First-principles data

Crystal; Symmetry; Case; Method; Remark; Result
NaSrRhF6; P312; -; DD-RSH-CAM; -; computed minimum direct band gap 9.422 eV
Zn₆Cu₃Ta₂Hf; Cmm2, orthorhombic; -; PBEsol; -; "D(E) averaged from about 0.4 eV below to about 0.4 eV above E_F 0.460 states/eV per atom; Voigt–Reuss–Hill shear modulus 54.38 GPa; Hill-averaged Young's modulus 143.8 GPa; polycrystalline Poisson's ratio ν (Hill average) 0.323; longitudinal wave velocity of the polycrystalline aggregate 4.371 km/s; shear sound speed (polycrystalline) 2.237 km/s"
Zn₂RuZr₃; I4/mmm, tetragonal; I4/mmm configuration, 56% heteroatomic pairs; HSE06; doubtful: the average over energy may be far from the value at the Fermi level itself, and can even change the other way; D(E) averaged from about 0.4 eV below to about 0.4 eV above E_F 0.344 states/eV per atom
Pu2C3-type yttrium sesquicarbide; -; at a pressure of 16 GPa; PBEsol; -; V/N 12.2 Å³ per atom
Cd₂Li₂TlRbTe₄; C222, orthorhombic; -; TASK; -; electron effective mass m* 0.55 m_e
Pd₂KCs₃H₄; Amm2, orthorhombic; -; PET-MAD-S 1.6+D3(BJ) (machine-learned potential); without LO-TO splitting; ω_max(Γ) 1646 cm⁻¹
Pt₁₄NbTi; P1̄, triclinic; -; HSE06; -; computed energy gap 0.00 eV
BeZn4S3Se2; I-4m2; -; DD-r2SCANH; -; computed minimum direct band gap 3.778 eV